First-principles data

an As dangling bond (backed by two Ga and one In) with added F near the interface of Al2O3 on In0.5Ga0.5As(110), 1.0 Å into the In0.5Ga0.5As from interface 2, the lower (110) face of In0.5Ga0.5As against Al2O3 by HSE (remark: one site in one model; the site was built around H, so may be tight; a lower structure may be missing; the passivant doesn't stay bonded at the defect; the defect moves or rebonds away from this site; not checked against measurements) => binding energy (positive if bound) relative to interstitial F 8.0 Å into the In0.5Ga0.5As (Fermi level at the CBM of In0.5Ga0.5As) 0.16 eV